{"formula": "V_O–H complex near the a-Al2O3/a-In3GaZn2O8 interface", "case": "2.6 Å deep in a-In3GaZn2O8, measured from interface 1", "xc": "TASK", "remark": "one site in one model; the glass itself may hold the carrier; the passivant doesn't stay bonded at the defect; includes a wider rearrangement of the stack; its depth differs with its charge; the same calculation in HSE06 missed its lab check", "(+3/+1) charge transition level above the a-In3GaZn2O8 VBM [eV]": 1.42}
{"formula": "V_O–N complex near the a-HfO2/a-In3GaZn2O8 interface", "case": "0.0 Å deep in a-HfO2, measured from interface 2", "xc": "HISS", "remark": "one site in one model; the glass itself may hold the carrier; includes a wider rearrangement of the stack; the same calculation in HSE06 missed its lab check", "(+2/-1) charge transition level above the a-In3GaZn2O8 VBM [eV]": 2.65}